{"formula": "bare Ru(0001) slab", "case": "N atom (in C10H24N3W; bonded to C and W, and to Ru of the surface; one of 2 alike) of reacted W(NtBu)2(NMe2)2 (split into C10H24N3W (on Ru) and C2H6N (on Ru)), θ = 0.63 nm⁻²", "xc": "r2SCAN ΔSCF on r2SCAN+rVV10 geometries", "remark": "its lab check passed, but had no case like this; other products may be lower", "Fermi-referenced N 1s XPS binding energy calibrated to a single measured peak [eV]": 396.98}